DFT results

mBJ run on AgHgSbS3 [Cc, #9], same cell size and shape as AgHgAsS3 finished: electron band mass = 0.65 mₑ
LAK run on CdZnSSe [P3m1, #156], +1.2% [0001] uniaxial strain finished: electron band mass = 0.17 mₑ
PBEsol run on chromium dioxide [P4_2nm, #102] (remark: not the ground state) finished: magnetization M = 0.0 Bohr magnetons per atom; vs lab value: CrO2 (P42/mnm): saturation moment per atom 0.677 μB
PBE run on yttrium scandium indium nitride (YScInN3) [P3m1, #156], [11-20], [1-100] shear strain component = +4.5% finished: lowest zone-center optical phonon frequency (negative if imaginary) = 90.56 cm⁻¹, mean electronic dielectric constant ε∞ = 9.381, long-wavelength index of refraction (isotropic average) = 3.063
PBE run on GaAl2SbAs2 [I-4m2, #119] finished: mean atomic volume = 26 Å³/atom
PBE run on BaMnSb2 [I4/mmm] (remark: doubtful: it includes the strain energy of another functional's geometry) finished: heat of formation = -0.5 eV atom⁻¹
PBE run on gallium germanide (GaGe3) [Fm-3m, #225] (remark: doubtful) finished: DOS within ~0.2 eV of EF = 0.581 states/eV per atom, average vF = 9.584 10⁵ m/s
LDA run on Fe3Pd intermetallic [Pm-3m, #221] (remark: not the ground state; doubtful) finished: mean atomic volume = 11 Å³/atom
PBEsol run on barium lanthanum niobium oxide (Ba2LaNbO6) [C2/m, #12], (001)-plane biaxial strain: -3% finished: elastic strain energy = 16.32 meV atom⁻¹, ⟨σ∥⟩ (tension positive) = -5.480 GPa
r2SCAN run on GST-225 [Cm, #8] finished: mean atomic volume = 32 Å³/atom
PBEsol run on TaNbO5 [Pmc21], +2.4% biaxial strain in the (010) plane, other dimensions held finished: total (electronic + ionic) dielectric constant = 16
LAK run on iridium cobalt silicide (IrCo2Si6) [P-3m1, #164] (remark: doubtful: it includes the strain energy of another functional's geometry) finished: heat of formation = -0.3 eV atom⁻¹
optB88-vdW run on scandium indium oxide (ScInO3) [R3c, #161], (0001)-plane biaxial strain: -4.5% finished: theoretical bandgap = 2.9 eV
AM05 run on NaCl-type lanthanum monoxide finished: mean atomic volume = 17 Å³/atom
Stillinger-Weber (force field) run on hexagonal zinc sulphide, +2% (0001) biaxial strain, out-of-plane dimension fixed finished: elastic strain energy = 7.645 meV atom⁻¹, ⟨σ∥⟩ (tension positive) = 2.993 GPa
PW91 run on face-centered cubic tantalum metal finished: DOS within ~0.2 eV of EF = 1.239 states/eV per atom, average vF = 5.541 10⁵ m/s
PBE run on cesium hexachlororhenate [Fm-3m, #225] finished: arithmetic mean of the Voigt and Reuss shear moduli = 4.92 GPa, polycrystalline Young's modulus (Hill) = 12.59 GPa, second-order elastic constant C11 = 14.90 GPa, second-order elastic constant C12 = 6.75 GPa, second-order elastic constant C44 = 5.58 GPa, highest spin moment of any atom = 2.198 μB
HSE06@PBE run on cesium peroxide [Immm, #71], (100)-plane biaxial strain: +1% finished: theoretical minimum direct energy gap = 3.503 eV
LAK run on MnCoSn2 intermetallic [Fm-3m, #225], -2.4% (111) biaxial strain, out-of-plane dimension fixed (remark: not the ground state) finished: magnetization M = 0.9 Bohr magnetons per atom
PBEsol run on TaRu2Ag [Fm-3m] finished: heat of formation = 0.1 eV atom⁻¹
HSE06 run on lanthanum yttrium oxide [P3m1, #156], pressure: 5 GPa finished: theoretical minimum direct energy gap = 5.915 eV
r2SCAN run on copper thiophosphate [Pm, #6], (001)-plane biaxial strain: -0.8% finished: longest Cu bond length in the first coordination shell = 2.348 angstrom, out-of-plane strain normal to (001) = 0.735 %
PBE run on SnWO5 [Pm], +5.4% shear strain between [100] and [010] finished: shearing stress (τ) = 2.803 GPa
PET-OMat-S (machine-learned potential) run on tantalum molybdenum silicide (TaMo2Si6) [C222, #21] finished: arithmetic mean of the Voigt and Reuss shear moduli = 132.5 GPa, polycrystalline Young's modulus (Hill) = 323.9 GPa
PBEsol run on Rb4Au7Sn2 intermetallic [R-3m, #166], [0001] axis strained by +1.5%, remaining dimensions unchanged finished: theoretical bandgap = 0.0 eV
GLLB-SC run on silver vanadium niobium oxide (Ag2VNbO6) [Fm-3m, #225] (remark: doubtful) finished: electron band mass = 0.56 mₑ
MACE-MPA-0 (machine-learned potential) run on Pd3AuBiSn intermetallic [P3m1, #156] finished: second-order elastic constant C44 = 8.92 GPa, Hill-averaged Poisson ratio = 0.450, aggregate compressional wave velocity VP = 2.950 km s⁻¹, aggregate shear-wave velocity VS = 0.890 km s⁻¹, Debye temperature derived from elastic moduli = 113.4 K
PBEsol run on ZrSi3O8 [P3m1] finished: theoretical minimum direct energy gap = 4.625 eV
PBEsol run on GaAl11 intermetallic [Amm2, #38] finished: heat of formation = 0.0 eV atom⁻¹
r2SCAN run on cubic potassium bismuthide, +1% [110] uniaxial strain finished: elastic strain energy = 0.202 meV atom⁻¹, σ_uniaxial (tensile > 0) = 0.175 GPa
PBEsol run on PZT 50/50 [P4mm, #99], (100)-plane biaxial strain: -1% (remark: doubtful) finished: electron band mass = 0.51 mₑ
PET-MAD-S 1.6 (machine-learned potential) run on dinickel germanide [P6_3/mmc, #194], pressure: 10 GPa finished: mean atomic volume = 11 Å³/atom